{"formula": "monoclinic hafnium dioxide", "case": "defect pair of a Ca atom occupying a Hf lattice site and interstitial Li, charge 0, spin 1/2, about C1 symmetry, nucleus: Hf with 7 O at 2.05 to 2.20 Å, 3.52 Å from the atom with the most spin", "xc": "PBEsol on HSE06 geometries", "remark": "this charge is never the stable one; the isotropic part lacks core polarization", "¹⁷⁷Hf Fermi contact hyperfine interaction [MHz]": -8.61, "dipolar ¹⁷⁷Hf hyperfine coupling constant T (A∥ = a_iso + 2T) [MHz]": 0.37}